First-principles data

| Formula | Symmetry | System | Theory | Remark | Result |
|---|---|---|---|---|---|
| β-cristobalite silicon dioxide | I-42d, tetragonal | ε = +2% along [110], all other strain components zero | BKS (force field) | doubtful | E_strain 4.355 meV per atom; σ (uniaxial, tension positive) 4.119 GPa |
| Cs5 F2 H3 | C2/m, monoclinic | (001) plane strained biaxially by +2.4%, remaining dimensions unchanged | PBEsol | - | E_strain 3.510 meV per atom; average in-plane stress (tensile positive) 0.773 GPa |